Calculated properties

Calculations on a (110) surface slab of GaAgAuSc (~9 Å thick, outermost Ag replaced by Zn) with LDA yield a density of states N(E) averaged over approximately EF ± 0.2 eV of 0.509 states/eV per atom.
Calculations on the (110) surface of Zr3Pd5 [P4/mmm] (12.2 Å film) with r2SCAN yield a density of states N(E) averaged over approximately EF ± 0.2 eV of 0.601 states/eV per atom.
Calculations on Sn2In6Mg [P-3m1, trigonal] with LDA (remark: doubtful) yield a density of states N(E) averaged over approximately EF ± 0.2 eV of 0.390 states/eV per atom.
Calculations on a (001)-oriented SnNi5As2 surface [Immm, orthorhombic] (11.1 Å slab) with r2SCAN yield a density of states N(E) averaged over approximately EF ± 0.2 eV of 0.619 states/eV per atom.
With HSEsol, we obtain for a (11-20)-oriented GaInV4C2 surface [P-6m2, hexagonal] (7.4 Å slab) a density of states N(E) averaged over approximately EF ± 0.2 eV of 0.418 states/eV per atom.
Calculations on the (11-20) surface of Zr2Ni3CuGa2 [P3m1] (4.1 Å film) with HSE06 yield a density of states N(E) averaged over approximately EF ± 0.2 eV of 0.565 states/eV per atom.
With PBEsol, we obtain for a (100)-oriented Al4RuMo surface [Cmmm, orthorhombic] (9.0 Å slab) a density of states N(E) averaged over approximately EF ± 0.2 eV of 0.882 states/eV per atom.
With r²SCAN+SOC, we obtain for a (110)-oriented Zn3AuPt2 surface [P4/mmm, tetragonal] (6.0 Å slab) a density of states N(E) averaged over approximately EF ± 0.2 eV of 0.365 states/eV per atom.
With vdW-DF, we obtain for the (11-20) surface of LaAuAs [P63/mmc] (6.6 Å film) a density of states N(E) averaged over approximately EF ± 0.2 eV of 0.602 states/eV per atom.
With r2SCAN, we obtain for a (001)-oriented ZnIrCa4 surface [C2/c, monoclinic] (11.0 Å slab) a density of states N(E) averaged over approximately EF ± 0.2 eV of 0.743 states/eV per atom.
With OFR2, we obtain for a (110)-oriented ZnCoRhTi surface [F-43m, cubic] (6.2 Å slab) a density of states N(E) averaged over approximately EF ± 0.2 eV of 0.679 states/eV per atom.
Calculations on a (100)-oriented CoIr3 surface [Imm2, orthorhombic] (4.0 Å slab) with BEEF-vdW yield a density of states N(E) averaged over approximately EF ± 0.2 eV of 1.706 states/eV per atom, a spin polarization near EF of -17.03 % and a max. atomic spin moment ms of 1.902 μB.
Calculations on a (100)-oriented Al2FeMn surface [I-4m2, tetragonal] (5.4 Å slab) with PBEsol yield a density of states N(E) averaged over approximately EF ± 0.2 eV of 0.676 states/eV per atom, a spin polarization near EF of -21.52 % and a max. atomic spin moment ms of 3.386 μB.
With LDA, we obtain for a (110)-oriented YLa4Se5 surface [I4/mmm, tetragonal] (6.0 Å slab) a density of states N(E) averaged over approximately EF ± 0.2 eV of 0.411 states/eV per atom.
With HSE06, we obtain for a (0001)-oriented Zn3Au3Ca surface [P6_3/m, hexagonal] (6.3 Å slab) (remark: doubtful) a density of states N(E) averaged over approximately EF ± 0.2 eV of 0.304 states/eV per atom.
With HSE06, we obtain for a (010)-oriented Ni2Pt surface [Cmcm, orthorhombic] (11.0 Å slab) (remark: doubtful: the cells may be in different spin or electronic states, so their differences needn't come from the stated change) a density of states N(E) averaged over approximately EF ± 0.2 eV of 0.219 states/eV per atom, a spin polarization near EF of -5.35 % and a max. atomic spin moment ms of 1.252 μB.
Calculations on a (10-10) film of Hf6Sb2As (about 13 Å thick (on the ordered crystal's own axes), with Ti for the outermost Hf) with HSE06 yield a density of states N(E) averaged over approximately EF ± 0.2 eV of 0.431 states/eV per atom, a spin polarization near EF of -13.75 % and a max. atomic spin moment ms of 0.926 μB.
Calculations on Heusler InCu2Gd with N12 yield a density of states N(E) averaged over approximately EF ± 0.2 eV of 0.578 states/eV per atom, a mean carrier speed at the Fermi energy of 4.319 10⁵ m/s, a spin polarization near EF of -38.78 % and a max. atomic spin moment ms of 6.702 μB.
With r2SCAN, we obtain for a (101)-oriented Cu2NbZr3 surface [P4/mmm, tetragonal] (9.3 Å slab) a density of states N(E) averaged over approximately EF ± 0.2 eV of 1.142 states/eV per atom.
With r2SCAN, we obtain for a (100) film of Rh4Ni5 (about 8 Å thick ({110} on the underlying cubic axes), with Fe for the outermost Ni) a density of states N(E) averaged over approximately EF ± 0.2 eV of 0.942 states/eV per atom, a spin polarization near EF of -54.17 % and a max. atomic spin moment ms of 3.374 μB.
With r2SCAN, we obtain for Nb6Ta2Ti [C2/m, monoclinic] a density of states N(E) averaged over approximately EF ± 0.2 eV of 1.383 states/eV per atom.
With HSE06, we obtain for a (110)-oriented Al2AgMn surface [P4/mmm, tetragonal] (9.8 Å slab) (remark: doubtful) a density of states N(E) averaged over approximately EF ± 0.2 eV of 0.292 states/eV per atom and a spin polarization near EF of -21.97 %.
With r2SCAN, we obtain for a (10-10)-oriented Zn2Ag3La surface [P6_3/mmc, hexagonal] (11.8 Å slab) a density of states N(E) averaged over approximately EF ± 0.2 eV of 0.464 states/eV per atom.
With PBEsol, we obtain for NbTaCN [P3m1, trigonal] a density of states N(E) averaged over approximately EF ± 0.2 eV of 0.502 states/eV per atom, a mean carrier speed at the Fermi energy of 3.865 10⁵ m/s, a modulus of rigidity (Hill average) of 194.6 GPa, an isotropic Young's modulus in the Voigt–Reuss–Hill (VRH) scheme of 485.9 GPa, a single-crystal elastic constant C11 of 573.9 GPa and a single-crystal elastic constant C12 of 208.9 GPa.
Calculations on the (100) surface of BaAgSn [P4/nmm] (12.2 Å film) with r2SCAN (remark: doubtful) yield a density of states N(E) averaged over approximately EF ± 0.2 eV of 0.479 states/eV per atom.
Calculations on Ga2PtMg6 [P-62m, hexagonal] with BEEF-vdW (remark: doubtful) yield a density of states N(E) averaged over approximately EF ± 0.2 eV of 0.341 states/eV per atom.
With r2SCAN, we obtain for ZnCuLaMg [F-43m, cubic] a density of states N(E) averaged over approximately EF ± 0.2 eV of 0.482 states/eV per atom and a mean carrier speed at the Fermi energy of 4.522 10⁵ m/s.
Calculations on ZrTiN [C2/m] with r²SCAN+SOC yield a density of states N(E) averaged over approximately EF ± 0.2 eV of 0.760 states/eV per atom.
Calculations on a (101)-oriented Al3Ru2Mg surface [P4/mmm, tetragonal] (11.7 Å slab) with rev-vdW-DF2 yield a density of states N(E) averaged over approximately EF ± 0.2 eV of 0.478 states/eV per atom.
With r2SCAN, we obtain for a (110)-oriented PdTi5 surface [P4/mmm, tetragonal] (6.1 Å slab) a density of states N(E) averaged over approximately EF ± 0.2 eV of 1.201 states/eV per atom.
Calculations on a 2D slab of MoNbSe3Te [Pmn2_1, orthorhombic] (thickness of 3 layers) with vdW-DF-cx yield a density of states N(E) averaged over approximately EF ± 0.2 eV of 0.807 states/eV per atom.
Calculations on AuSb2S2 [P2_1/m, monoclinic] with LDA yield a density of states N(E) averaged over approximately EF ± 0.2 eV of 0.201 states/eV per atom.